DFT results

According to r2SCAN+rVV10, a loss peak (mostly the Ge-H stretch of GeH bonded to Ge and two Si) in the infrared difference spectrum (after less before, reacting groups only, field normal to the surface, 20 cm-1 line width) of the step Cl* + H* → HCl(g) (at the two atoms of one dimer (Ge-Cl and Ge-H)) on slab of Si(001) with an otherwise unterminated 2×1 surface (in-plane cell area of 2.4 nm²) (remark: the product may have lower forms) has a harmonic frequency ω of 2097 cm^-1.

According to r2SCAN+rVV10, the band of the antisymmetric C-H stretch of CH3 bonded to N (mixed with the antisymmetric C-H stretch of CH3 bonded to Si; the higher in wavenumber of 2 such; 2 modes per cell) at the reacting site after the step O-H* + SiMe3(NMe2) → O-SiMe2(NMe2)* + CH4 on amorphous SiO₂ surface carrying 4.1 × 10¹⁴ OH/cm² (in-plane cell area of 1.5 nm²) (remark: such values missed their lab check in r2SCAN+rVV10; one small patch, and a learned potential made the glass; noisy force constants; the product may have lower forms) has an intensity-weighted mean harmonic frequency of 3114 cm^-1, an anharmonicity-corrected wavenumber (Morse model) of 2985 cm^-1 and a harmonic frequency with H replaced by D of 2308 cm^-1.

At the rev-vdW-DF2 level, the band of the antisymmetric C-H stretch of CH3 bonded to N (the higher in wavenumber of 2 such; 3 modes per cell) at the reacting site after the step Ge-H* + Hf(NMe2)4 → Ge-Hf(NMe2)3* + HNMe2 on dimerized Ge(100) slab (2×1 reconstruction, one terminal H per dimer atom) (in-plane cell area of 1.3 nm²) (remark: the product may have lower forms) shows an intensity-weighted mean harmonic frequency of 3003 cm^-1.

At the PBEsol at r2SCAN's lattice level, a Siᵢ center in 4H-SiC (space group P6₃mc) (4H polytype, charge -2, C1 symmetry, local vibrational mode: the 3rd highest of 4 found about its light atoms, in a phonon gap) (remark: its lab check passed, but had no case like this; further local modes may be missing) shows a harmonic frequency ω of 696 cm^-1.

According to rev-vdW-DF2, the band of the umbrella of CH3 bonded to N (mixed with the antisymmetric deformation of CH3 bonded to N; 2 modes per cell) at the reacting site after the step SiMe3(NMe2) → SiMe3* + NMe2* on bare (-111) surface of monoclinic HfO₂ (in-plane cell area of 1.3 nm²) (remark: such values missed their lab check in r2SCAN+rVV10; the product may have lower forms) has an intensity-weighted mean harmonic frequency of 1394 cm^-1.

At the r2SCAN level, the Fᵢ–Hᵢ center in wurtzite GaN (space group P6₃mc) (charge 0, Cs symmetry, local vibrational mode: the 7th highest of 8, in a phonon gap) (remark: its lab check passed, but had no case like this) shows a harmonic frequency ω of 478 cm^-1, a harmonic LVM frequency ω after D-for-H substitution at the defect of 466 cm^-1 and a harmonic LVM frequency for ¹⁵N instead of ¹⁴N at one nitrogen located 1.01 Å from the defect hydrogen of 469 cm^-1.

At the PBEsol at r2SCAN's lattice level, the Sr_{Hf}–Hᵢ center in ZrHfO₄ (space group Pc) (polar orthorhombic phase, Hf and Zr in alternate (001) planes, charge -1, C1 symmetry, local vibrational mode: the 2nd highest of 2, a bend or wag of H across its bond to O) shows a harmonic frequency ω of 928 cm^-1.

At the HSE06 at r2SCAN's lattice level, the C_{O}–N_{O} center in β-Ga₂O₃ (charge -1, at a 3-fold site of O, C1 but nearly Cs symmetry, local vibrational mode: the 2nd highest of 2, shared by the defect's C and N) (remark: its lab check passed, but had no case like this; may lie within the host's longitudinal optical band) shows a harmonic frequency ω of 875 cm^-1.

According to r2SCAN+rVV10, a gain peak (mostly the N-C stretch of CH3 bonded to N) in the infrared difference spectrum (after less before, reacting groups only, field normal to the surface, 20 cm-1 line width) of the step Hf(NEtMe)4 → Hf(NEtMe)3* + NEtMe* on clean β-Si₃N₄(0001) surface (in-plane cell area of 1.5 nm²) (remark: such values missed their lab check in r2SCAN+rVV10; the product may have lower forms) has a harmonic frequency ω of 1036 cm^-1.

According to PBEsol at r2SCAN's lattice, a Hᵢ center in hafnon (HfSiO₄) (charge +1, C1 symmetry, local vibrational mode: the 2nd highest of 4, a bend or wag of H across its bond to O) has a harmonic frequency ω of 1231 cm^-1.

According to ωB97X-D3(BJ), gaseous GaCl2⁻ (singlet, anion of: gallium dichloride) has a harmonic frequency 1 of 3 (lowest to highest) of 114 cm^-1, a harmonic frequency 2 of 3 (lowest to highest) of 250 cm^-1 and a harmonic frequency 3 of 3 (lowest to highest) of 278 cm^-1.

According to r2SCAN+rVV10, the band of the torsion of OH2 bonded to Zr (3 modes per cell) on hydroxylated monoclinic ZrO2(-111), with 2.3 terminal OH, 2.3 bridging OH and 2.3 H2O per nm² (1.3 nm² cell) (remark: such values missed their lab check in r2SCAN+rVV10) has an intensity-weighted mean harmonic frequency of 518 cm^-1 and a harmonic frequency with H replaced by D of 376 cm^-1.